{"formula": "4H-carborundum", "case": "point defect Mn_Si, 4H polytype, quasi-cubic (k) Si site, charge -2, 5 unpaired electrons, no free-carrier scattering, 1e20 defects/cm³, 300 K, relaxation-time approximation", "xc": "PBEsol (partly with r2SCAN force constants) + T-matrix and Boltzmann transport", "remark": "the same calculation in r2SCAN missed its lab check on dopants that give free carriers; the defect's scattering is probably a little low; leaves out scattering by the defect's spin or reorientation", "phonon frequency (below which 50% of the heat is carried) [THz]": 2.6, "phonon mean free path (below which 50% of the heat is carried) [nm]": 1200}